Calculated properties

1. a-Ga2O3, O atom (bonded to 3 Ga; 2.90 Å from the defect) at an O vacancy (charge 0; the missing O was bonded to 3 Ga; nearest metals Ga at 1.4 Å, Ga at 1.7 Å, Ga at 2.3 Å, Ga at 3.3 Å and Ga at 3.4 Å): HSE06 on r2SCAN geometries (remark: such values missed their lab check; a learned potential made the glass; includes a lasting rearrangement of the glass) ¹⁷O quadrupole coupling constant (C_Q) 6.14 MHz
2. a-Ga-Zn-O (cation ratio Ga:Zn = 5:1), O atom (bonded to 3 Ga; 3.42 Å from the defect) at an O vacancy (charge +2; the missing O was bonded to 3 Ga; nearest metals Ga at 2.0 Å, Ga at 2.2 Å, Ga at 2.2 Å, Ga at 3.1 Å and Ga at 3.6 Å): LAK on r2SCAN geometries (remark: such values missed their lab check; a learned potential made the glass) ¹⁷O quadrupole coupling constant (C_Q) 4.47 MHz
3. amorphous In-Ga-Zn oxide (In:Ga:Zn = 2:1:1), O atom (bonded to 1 In and 2 Ga; 2.80 Å from the defect) at an O vacancy holding one H (charge -1; as H on metal; the missing O was bonded to 1 In and 2 Ga; nearest metals Ga at 1.9 Å, Ga at 2.0 Å, In at 2.3 Å, In at 3.0 Å and Zn at 3.5 Å): DFT-r2SCAN (remark: such values missed their lab check; a learned potential made the glass; it may ionize in a larger cell; metals trap two of the electrons, and in HSE06 such forms are almost never as stable as charge +1) ¹⁷O quadrupole coupling constant (C_Q) -3.86 MHz, quadrupolar asymmetry 0.40
4. amorphous In-Ga-Zn-O (In:Ga:Zn = 2:1:2), O atom (bonded to 1 In, 2 Ga and 1 Zn; 2.82 Å from the defect) at an O vacancy (charge +2; the missing O was bonded to 2 In and 1 Zn; nearest metals In at 2.3 Å, Zn at 2.6 Å, Zn at 2.8 Å, In at 2.9 Å and Zn at 3.2 Å): HSE06 on r2SCAN geometries (remark: such values missed their lab check; a learned potential made the glass) ¹⁷O quadrupole coupling constant (C_Q) 2.16 MHz
5. amorphous In-Ga-Zn-O (In:Ga:Zn = 1:3:2), O atom (bonded to 1 In, 2 Ga and 1 Zn at 1.86 to 2.45 Å), defect-free, quenched sample 8: DFT-r2SCAN (remark: such values missed their lab check; a learned potential made the glass; the sign means little, as η is near 1) ¹⁷O quadrupole coupling constant (C_Q) 2.04 MHz, quadrupolar asymmetry 0.95
6. a-InGaZnO4 (low density, 4.75 g/cc), O atom (neighbours In at 2.08 Å (which has 4 O), In at 2.09 Å (5 O), In at 2.13 Å (3 O); 2.43 Å from the defect) at an O vacancy (charge 0; the missing O was bonded to 2 In and 1 Ga; nearest metals In at 1.5 Å, Ga at 1.7 Å, Zn at 2.5 Å, In at 2.7 Å and Ga at 3.0 Å): DFT-r2SCAN (remark: such values missed their lab check; a learned potential made the glass; includes a lasting rearrangement of the glass) ¹⁷O quadrupole coupling constant (C_Q) 5.61 MHz, quadrupolar asymmetry 0.37
7. a-In-Ga-O (cation ratio In:Ga = 1:2), O atom (bonded to 3 In and 1 Ga; 3.62 Å from the defect) at an O vacancy (charge +2; the missing O was bonded to 2 Ga; nearest metals Ga at 1.9 Å, Ga at 2.7 Å, Ga at 2.8 Å, In at 2.8 Å and Ga at 3.1 Å): DFT-r2SCAN (remark: such values missed their lab check; a learned potential made the glass; the sign means little, as η is near 1) ¹⁷O quadrupole coupling constant (C_Q) -2.17 MHz, quadrupolar asymmetry 0.96
8. a-Ga-Zn-O (cation ratio Ga:Zn = 1:2), O atom (bonded to 4 Zn; 2.70 Å from the defect) at an O vacancy holding one H (charge +1; as H on metal; the missing O was bonded to 1 Ga and 3 Zn; nearest metals Ga at 1.7 Å, Zn at 2.2 Å, Zn at 2.3 Å, Zn at 2.6 Å and Zn at 3.4 Å): HSE06 on r2SCAN geometries (remark: such values missed their lab check; a learned potential made the glass) ¹⁷O quadrupole coupling constant (C_Q) 1.29 MHz
9. amorphous Ga-Zn oxide (Ga:Zn = 1:5), O atom (bonded to 1 Ga and 3 Zn at 1.92 to 2.13 Å), defect-free, quenched sample 5: HSE06 on r2SCAN geometries (remark: such values missed their lab check; a learned potential made the glass; the sign means little, as η is near 1) ¹⁷O quadrupole coupling constant (C_Q) -4.01 MHz
10. amorphous In-Ga-Zn-O (In:Ga:Zn = 4:1:1), O atom (bonded to 2 In and 1 Ga; 3.92 Å from the defect) at an O vacancy (charge 0; the missing O was bonded to 4 In; nearest metals In at 1.8 Å, In at 2.0 Å, In at 2.4 Å, In at 2.7 Å and In at 3.6 Å): DFT-r2SCAN (remark: such values missed their lab check; a learned potential made the glass; it may ionize in a larger cell) ¹⁷O quadrupole coupling constant (C_Q) 3.74 MHz, quadrupolar asymmetry 0.53
11. a-In-Zn-O (cation ratio In:Zn = 2:1), O atom (bonded to 3 In and 1 Zn; 3.72 Å from the defect) at interstitial H (charge -1; as a hydroxyl; nearest metals In at 2.4 Å, In at 2.5 Å, Zn at 2.6 Å, In at 2.7 Å and In at 2.8 Å): LAK on r2SCAN geometries (remark: such values missed their lab check; a learned potential made the glass; it may ionize in a larger cell; metals trap two of the electrons, and in HSE06 such forms are almost never as stable as charge +1; includes a lasting rearrangement of the glass) ¹⁷O quadrupole coupling constant (C_Q) 2.54 MHz
12. amorphous In-Ga-Zn-O (In:Ga:Zn = 2:1:3), O atom (bonded to 2 In and 1 Ga at 1.87 to 2.15 Å), defect-free, quenched sample 5: DFT-r2SCAN (remark: such values missed their lab check; a learned potential made the glass) ¹⁷O quadrupole coupling constant (C_Q) 4.45 MHz, quadrupolar asymmetry 0.72
13. a-In-Ga-O (cation ratio In:Ga = 1:5), O atom (bonded to 2 In and 2 Ga; 3.27 Å from the defect) at interstitial H (charge +1; as a hydroxyl; nearest metals Ga at 2.3 Å, Ga at 2.5 Å, In at 2.5 Å, Ga at 2.6 Å and Ga at 3.0 Å): LAK on r2SCAN geometries (remark: such values missed their lab check; a learned potential made the glass) ¹⁷O quadrupole coupling constant (C_Q) 3.61 MHz
14. amorphous In-Ga-Zn-O (In:Ga:Zn = 3:1:1), O atom (bonded to 2 In and 1 Zn; 2.97 Å from the defect) at an O vacancy (charge 0; the missing O was bonded to 3 In and 1 Zn; nearest metals In at 2.0 Å, In at 2.1 Å, Zn at 2.5 Å, In at 2.7 Å and Zn at 2.9 Å): LAK on r2SCAN geometries (remark: such values missed their lab check; a learned potential made the glass; it may ionize in a larger cell) ¹⁷O quadrupole coupling constant (C_Q) 4.20 MHz
15. amorphous In-Ga-Zn-O (In:Ga:Zn = 3:2:1), O atom (bonded to 2 In and 1 Ga at 1.82 to 2.10 Å), defect-free, quenched sample 8: HSE06 on r2SCAN geometries (remark: such values missed their lab check; a learned potential made the glass) ¹⁷O quadrupole coupling constant (C_Q) 4.35 MHz
16. amorphous In-Ga-Zn-O (In:Ga:Zn = 1:1:4), O atom (bonded to 4 Zn; 3.35 Å from the defect) at interstitial H (charge +1; as a hydroxyl; nearest metals Zn at 2.4 Å, Zn at 2.4 Å, Zn at 2.5 Å, Zn at 2.7 Å and In at 2.7 Å): LAK on r2SCAN geometries (remark: such values missed their lab check; a learned potential made the glass) ¹⁷O quadrupole coupling constant (C_Q) 1.29 MHz
17. a-In-Zn-O (cation ratio In:Zn = 5:1), O atom (bonded to 4 In at 2.07 to 2.41 Å), defect-free, quenched sample 5: HSE06 on r2SCAN geometries (remark: such values missed their lab check; a learned potential made the glass; the sign means little, as η is near 1) ¹⁷O quadrupole coupling constant (C_Q) 2.85 MHz
18. a-In-Zn-O (cation ratio In:Zn = 1:5), O atom (bonded to 4 Zn; 3.27 Å from the defect) at an O vacancy with one H 2.7 Å away (charge -1; as H on metal; the missing O was bonded to 4 Zn; the metals nearest to the vacant site are Zn at 1.6 Å, Zn at 1.7 Å, Zn at 1.7 Å, Zn at 2.8 Å and Zn at 3.1 Å): HSE06 on r2SCAN geometries (remark: such values missed their lab check; a learned potential made the glass; metals trap two of the electrons, and in HSE06 such forms are almost never as stable as charge +1) ¹⁷O quadrupole coupling constant (C_Q) -2.03 MHz
19. amorphous In-Ga-Zn oxide (In:Ga:Zn = 5:1:3), O atom (bonded to 2 In and 1 Ga; 2.82 Å from the defect) at interstitial H (charge -1; as H on metal; nearest metals In at 1.8 Å, In at 1.9 Å, Zn at 2.8 Å, Ga at 2.9 Å and Zn at 3.2 Å): DFT-r2SCAN (remark: such values missed their lab check; a learned potential made the glass; usually not the lowest form at this charge) ¹⁷O quadrupole coupling constant (C_Q) 5.23 MHz, quadrupolar asymmetry 0.21
20. a-In-Ga-O (cation ratio In:Ga = 3:1), O atom (bonded to 3 In and 1 Ga at 1.85 to 2.36 Å), defect-free, quenched sample 8: DFT-r2SCAN (remark: such values missed their lab check; a learned potential made the glass) ¹⁷O quadrupole coupling constant (C_Q) -2.62 MHz, quadrupolar asymmetry 0.65
21. a-In-Zn-O (cation ratio In:Zn = 1:2), O atom (bonded to 2 In and 2 Zn at 2.02 to 2.20 Å), defect-free, quenched sample 5: DFT-r2SCAN (remark: such values missed their lab check; a learned potential made the glass) ¹⁷O quadrupole coupling constant (C_Q) -3.18 MHz, quadrupolar asymmetry 0.41
22. a-Ga-Zn-O (cation ratio Ga:Zn = 2:1), O atom (bonded to 4 Ga; 2.92 Å from the defect) at an O vacancy holding two H (charge +2; as one H on metal and a hydroxyl; the missing O was bonded to 2 Ga and 1 Zn; nearest metals Ga at 1.8 Å, Ga at 1.9 Å, Zn at 3.2 Å, Ga at 3.4 Å and Ga at 3.5 Å): HSE06 on r2SCAN geometries (remark: such values missed their lab check; a learned potential made the glass) ¹⁷O quadrupole coupling constant (C_Q) -1.64 MHz
23. amorphous In-Ga-Zn oxide (In:Ga:Zn = 5:1:6), O atom (bonded to 3 In; 2.85 Å from the defect) at an O vacancy holding one H (charge +1; as H on metal; the missing O was bonded to 2 In and 2 Zn; nearest metals Zn at 1.7 Å, In at 2.0 Å, In at 2.6 Å, Zn at 2.8 Å and Zn at 3.0 Å): LAK on r2SCAN geometries (remark: such values missed their lab check; a learned potential made the glass) ¹⁷O quadrupole coupling constant (C_Q) 4.23 MHz
24. amorphous In-Ga-Zn-O (In:Ga:Zn = 2:3:1), O atom (bonded to 1 In and 2 Ga; to 1 In and 3 Ga without the defect; 2.36 Å from the defect) at an O vacancy (charge +2; the missing O was bonded to 1 In, 1 Ga and 1 Zn; nearest metals Zn at 2.3 Å, In at 2.4 Å, Ga at 2.6 Å, In at 3.0 Å and In at 3.2 Å): DFT-r2SCAN (remark: such values missed their lab check; a learned potential made the glass; includes a lasting rearrangement of the glass) ¹⁷O quadrupole coupling constant (C_Q) 5.82 MHz, quadrupolar asymmetry 0.28